Formula  Space group  Case  Functional  Remark  Result
PbF₂(111) slab  #225  10.4 Å film  PBE  -  electron affinity 2.49 eV
NbWSi₄  #11  -  PBE  -  volume 14.2 Å³ per atom
ilmenite-type ZnTiO3  R-3  (0001) surface, 4.6 Å film  r2SCAN  doubtful: it includes the strain energy of another functional's geometry  surface energy 0.79 J/m²
Ga5Al3N8  P3m1  neutral Ga vacancy (site 5 of 5), 48-atom cell  HSE06@PBE  -  calculated widest gap near the Fermi level 1.455 eV; calculated gap between filled and empty levels 0.735 eV; net spin moment of the cell 3 μB; largest spin moment on one atom 0.274 μB
alpha-Ga₄GeO₈  -  -  PBE+D3(BJ)  -  calculated widest gap near the Fermi level 2.008 eV; calculated gap between filled and empty levels 2.008 eV
CdZn2O3  P3m1  Fe substituting for Zn (site 3 of 4), 1 in 12  HSEsol  doubtful: the moment doesn't fit the electron count, so bands are partly filled on this k-mesh  calculated widest gap near the Fermi level 1.021 eV; calculated gap between filled and empty levels 0.000 eV; net spin moment of the cell 4.996 μB; largest spin moment on one atom 4.120 μB
GeSb2Se2Te2  R3m  sheet, 1 layer  rev-vdW-DF2  doubtful  electron affinity 4.69 eV
Cd₂HgS₂Se(112̄0) slab  #156  8.5 Å film  BLYP  doubtful: it includes the strain energy of another functional's geometry  surface energy 0.25 J/m²